We ran DFT (r2SCAN) on RbMn2O3 (R-3m, No. 166) and found that its computed band gap on the k-point mesh, which may exceed the true gap (0 if below 0.1 eV) is 0.00 eV.
We ran DFT (r2SCAN) on BaSrV3O9 (Cc, No. 9) and found that its computed band gap on the k-point mesh, which may exceed the true gap (0 if below 0.1 eV) is 0.75 eV.
We ran PBE+U on SrFeAlO4 (C2) and found that its computed band gap on the k-point mesh, which may exceed the true gap (0 if below 0.1 eV) is 3.39 eV.
When Be8NbCr3 (P3m1) is calculated with DFT (PBE), the computed band gap on the k-point mesh, which may exceed the true gap (0 if below 0.1 eV) is 0.00 eV.
When Co4Pb2O9F2 (C2/m) is calculated with PBE+U, the computed band gap on the k-point mesh, which may exceed the true gap (0 if below 0.1 eV) is 0.00 eV.
When Cr6BC3 (Amm2) is calculated with DFT (PBE), the computed band gap on the k-point mesh, which may exceed the true gap (0 if below 0.1 eV) is 0.00 eV.
When Fe2MoO4 (Imma, No. 74) is calculated with DFT (r2SCAN), the computed band gap on the k-point mesh, which may exceed the true gap (0 if below 0.1 eV) is 0.00 eV.
When Dy2Ni6Ge3 (P-62m, No. 189) is calculated with DFT (PBE) (remark: 4f levels left out), the computed band gap on the k-point mesh, which may exceed the true gap (0 if below 0.1 eV) is 0.00 eV.
We ran DFT (r2SCAN) on CsNi2O3 (C2/m, No. 12) and found that its computed band gap on the k-point mesh, which may exceed the true gap (0 if below 0.1 eV) is 0.00 eV.
We ran DFT (r2SCAN) on Er2Mn3Sb3O14 (C2/m, No. 12) (remark: 4f levels left out) and found that its computed band gap on the k-point mesh, which may exceed the true gap (0 if below 0.1 eV) is 0.81 eV.
We ran PBE+U on EuIr6Ge4 (P-6m2, No. 187) and found that its computed band gap on the k-point mesh, which may exceed the true gap (0 if below 0.1 eV) is 0.00 eV.
We ran PBE+U on Eu3Pd4As4 (Pmmm, No. 47) and found that its computed band gap on the k-point mesh, which may exceed the true gap (0 if below 0.1 eV) is 0.00 eV.
We ran DFT (PBE) on Co2Hf3Sn4 (Cm, No. 8) and found that its computed band gap on the k-point mesh, which may exceed the true gap (0 if below 0.1 eV) is 0.00 eV.
We ran DFT (r2SCAN) on MgFeF5 (C2/c, No. 15) and found that its computed band gap on the k-point mesh, which may exceed the true gap (0 if below 0.1 eV) is 2.45 eV.
We ran DFT (PBE) on DyNi8As5 (Pmmn) (remark: 4f levels left out) and found that its computed band gap on the k-point mesh, which may exceed the true gap (0 if below 0.1 eV) is 0.00 eV.
We ran DFT (r2SCAN) on Ni2TlF6 (P42/mnm, No. 136) and found that its computed band gap on the k-point mesh, which may exceed the true gap (0 if below 0.1 eV) is 0.00 eV.
When HoRe2Fe10 (Immm, No. 71) is calculated with DFT (PBE) (remark: 4f levels left out), the computed band gap on the k-point mesh, which may exceed the true gap (0 if below 0.1 eV) is 0.00 eV.
When Ba3FeVO7 (I4mm) is calculated with PBE+U, the computed band gap on the k-point mesh, which may exceed the true gap (0 if below 0.1 eV) is 0.00 eV.
When NbCoAl (Amm2, No. 38) is calculated with DFT (PBE), the computed band gap on the k-point mesh, which may exceed the true gap (0 if below 0.1 eV) is 0.00 eV.
When Na3CoF6 (P21/c, No. 14) is calculated with DFT (r2SCAN), the computed band gap on the k-point mesh, which may exceed the true gap (0 if below 0.1 eV) is 1.10 eV.
When VCr3F12 (I4/mmm, No. 139) is calculated with PBE+U, the computed band gap on the k-point mesh, which may exceed the true gap (0 if below 0.1 eV) is 1.68 eV.
We ran DFT (PBE) on Ho10CoGa3 (P63/mmc) (remark: 4f levels left out) and found that its computed band gap on the k-point mesh, which may exceed the true gap (0 if below 0.1 eV) is 0.00 eV.
We ran PBE+U on BaScVO4 (Cmcm, No. 63) and found that its computed band gap on the k-point mesh, which may exceed the true gap (0 if below 0.1 eV) is 0.91 eV.
When CrZn3Fe8O16 (C222, No. 21) is calculated with PBE+U, the computed band gap on the k-point mesh, which may exceed the true gap (0 if below 0.1 eV) is 0.82 eV.